monoclinic Ba4CuN3 (space group C2/m) by r2SCAN → net magnetization 0.00 μB/atom
trigonal MgNb3Mn3Be5 (space group P3m1) by r2SCAN (remark: the magnetic order is undecided) → net magnetization 0.11 μB/atom
triclinic AlHf2O3 (space group P1) by r2SCAN → net magnetization 0.00 μB/atom
monoclinic Mn3Al2SiO10(OH)2 (space group P2/m) by r2SCAN+rVV10 → net magnetization 0.00 μB/atom
orthorhombic DyPtAu (space group Cmcm) by r2SCAN (remark: 4f moments left out) → net magnetization 0.00 μB/atom
orthorhombic AgZrNS (space group Pmn21) by r2SCANh → net magnetization 0.00 μB/atom
GaSnTe (space group R-3m) by r2SCAN+rVV10 → net magnetization 0.00 μB/atom
GaMo3N5 (space group P31m) by r2SCAN (remark: the magnetic order is undecided) → net magnetization 0.01 μB/atom
monoclinic ZnGa2TiO6 (space group C2/m) by r2SCAN → net magnetization 0.00 μB/atom
monoclinic CsCu3TiSe4 (space group P21/m) by HSEsol → net magnetization 0.00 μB/atom
trigonal TaSiO4 (space group P3) by r2SCAN → net magnetization 0.00 μB/atom
monoclinic NiZrSe5 (space group P21/m) by r2SCAN+rVV10 (remark: the magnetic order is undecided) → net magnetization 0.03 μB/atom